{"compound": "amorphous InGaZnO4 (cooled at 270 K/ps)", "system": "O atom (bonded to 3 Ga and 1 Zn; 3.04 Å from the defect) at an O vacancy with one H 3.5 Å away (charge -1; as H on metal; the missing O was bonded to 1 In and 3 Zn; the metals nearest to the vacant site are In at 1.6 Å, In at 1.8 Å, Zn at 2.0 Å, Zn at 3.6 Å and In at 3.9 Å)", "method": "HSE06 on r²SCAN geometries", "remark": "such values missed their lab check; a learned potential made the glass; metals trap two of the electrons, and in HSE06 such forms are almost never as stable as charge +1; includes a lasting rearrangement of the glass", "quadrupole coupling C_Q of ¹⁷O [MHz]": -3.48}
{"compound": "amorphous In-Ga oxide (In:Ga = 1:5)", "system": "O atom (bonded to 1 In and 2 Ga; 3.92 Å from the defect) at an O vacancy holding one H (charge -1; as H on metal; the missing O was bonded to 1 In and 2 Ga; nearest metals In at 1.8 Å, Ga at 2.0 Å, Ga at 2.2 Å, Ga at 3.3 Å and Ga at 3.5 Å)", "method": "r2SCAN", "remark": "such values missed their lab check; a learned potential made the glass; metals trap two of the electrons, and in HSE06 such forms are almost never as stable as charge +1", "quadrupole coupling C_Q of ¹⁷O [MHz]": 4.98, "field-gradient asymmetry η": 0.61}
{"compound": "amorphous In-Zn mixed oxide with a molar In-to-Zn ratio of 1:2", "system": "O atom (bonded to 2 In and 1 Zn; 2.43 Å from the defect) at interstitial H (charge -1; as H on metal; nearest metals Zn at 1.6 Å, Zn at 1.9 Å, In at 2.2 Å, Zn at 3.0 Å and In at 3.4 Å)", "method": "r2SCAN", "remark": "such values missed their lab check; a learned potential made the glass; usually not the lowest form at this charge", "quadrupole coupling C_Q of ¹⁷O [MHz]": 4.67, "field-gradient asymmetry η": 0.49}
{"compound": "In-Ga-Zn oxide (amorphous, 2:1:3 metal atomic ratio)", "system": "O atom (bonded to 2 In and 2 Zn; 2.45 Å from the defect) at an O vacancy (charge +2; the missing O was bonded to 3 In and 1 Zn; nearest metals In at 2.3 Å, In at 2.3 Å, In at 2.4 Å, Zn at 2.8 Å and Zn at 3.3 Å)", "method": "LAK on r²SCAN geometries", "remark": "such values missed their lab check; a learned potential made the glass", "quadrupole coupling C_Q of ¹⁷O [MHz]": -2.98}
{"compound": "amorphous In-Ga mixed oxide with a molar In-to-Ga ratio of 1:2", "system": "O atom (bonded to 1 In and 2 Ga at 1.97 to 2.11 Å), undefected host, quenched structure no. 3", "method": "HSE06 on r²SCAN geometries", "remark": "such values missed their lab check; a learned potential made the glass", "quadrupole coupling C_Q of ¹⁷O [MHz]": 3.90}
{"compound": "amorphous In-Zn mixed oxide with a molar In-to-Zn ratio of 1:3", "system": "O atom (bonded to 1 In and 3 Zn; 2.94 Å from the defect) at interstitial H (charge -1; as H on metal; nearest metals In at 1.8 Å, Zn at 2.5 Å, Zn at 2.6 Å, Zn at 2.7 Å and Zn at 3.2 Å)", "method": "r2SCAN", "remark": "such values missed their lab check; a learned potential made the glass; usually not the lowest form at this charge", "quadrupole coupling C_Q of ¹⁷O [MHz]": -2.23, "field-gradient asymmetry η": 0.45}
{"compound": "amorphous Ga-Zn mixed oxide with a molar Ga-to-Zn ratio of 2:1", "system": "O atom (bonded to 2 Ga and 1 Zn; 3.86 Å from the defect) at an O vacancy holding two H (charge 0; as two H on metals; the missing O was bonded to 3 Ga; nearest metals Ga at 1.8 Å, Ga at 2.1 Å, Ga at 2.2 Å, Zn at 3.4 Å and Ga at 3.5 Å)", "method": "HSE06 on r²SCAN geometries", "remark": "such values missed their lab check; a learned potential made the glass", "quadrupole coupling C_Q of ¹⁷O [MHz]": 5.37}
{"compound": "amorphous In-Ga oxide (In:Ga = 2:1)", "system": "O atom (bonded to 1 In and 2 Ga; to 2 In and 2 Ga without the defect; 2.68 Å from the defect) at an O vacancy holding one H (charge +1; as H on metal; the missing O was bonded to 2 In and 2 Ga; nearest metals Ga at 1.8 Å, In at 2.2 Å, Ga at 2.3 Å, In at 2.4 Å and Ga at 3.4 Å)", "method": "HSE06 on r²SCAN geometries", "remark": "such values missed their lab check; a learned potential made the glass; the structure isn't a minimum in HSE06", "quadrupole coupling C_Q of ¹⁷O [MHz]": 4.90}
{"compound": "In-Ga-Zn oxide (amorphous, 1:4:1 metal atomic ratio)", "system": "O atom (bonded to 3 In and 1 Ga; 3.10 Å from the defect) at an O vacancy holding two H (charge 0; as two H on metals; the missing O was bonded to 1 In, 1 Ga and 2 Zn; nearest metals Zn at 1.9 Å, Zn at 2.0 Å, In at 2.2 Å, Ga at 2.3 Å and Ga at 3.6 Å)", "method": "LAK on r²SCAN geometries", "remark": "such values missed their lab check; a learned potential made the glass; includes a lasting rearrangement of the glass", "quadrupole coupling C_Q of ¹⁷O [MHz]": 1.85}
{"compound": "In-Ga-Zn oxide (amorphous, 4:1:1 metal atomic ratio)", "system": "O atom (bonded to 3 In; 3.68 Å from the defect) at interstitial H (charge +1; as a hydroxyl; nearest metals Zn at 2.4 Å, Zn at 2.5 Å, In at 2.6 Å, Ga at 2.6 Å and Ga at 2.8 Å)", "method": "LAK on r²SCAN geometries", "remark": "such values missed their lab check; a learned potential made the glass", "quadrupole coupling C_Q of ¹⁷O [MHz]": 5.47}
{"compound": "amorphous Ga-Zn mixed oxide with a molar Ga-to-Zn ratio of 5:1", "system": "O atom (bonded to 3 Ga at 1.88 to 2.01 Å), undefected host, quenched structure no. 4", "method": "r2SCAN", "remark": "such values missed their lab check; a learned potential made the glass", "quadrupole coupling C_Q of ¹⁷O [MHz]": 5.88, "field-gradient asymmetry η": 0.36}
{"compound": "In-Ga-Zn oxide (amorphous, 3:1:1 metal atomic ratio)", "system": "O atom (bonded to 3 In and 1 Ga; 3.51 Å from the defect) at interstitial H (charge -1; as a hydroxyl; nearest metals Ga at 2.5 Å, In at 2.7 Å, Ga at 2.7 Å, In at 2.9 Å and Ga at 3.1 Å)", "method": "r2SCAN", "remark": "such values missed their lab check; a learned potential made the glass; it may ionize in a larger cell; metals trap two of the electrons, and in HSE06 such forms are almost never as stable as charge +1; includes a lasting rearrangement of the glass", "quadrupole coupling C_Q of ¹⁷O [MHz]": 4.18, "field-gradient asymmetry η": 0.75}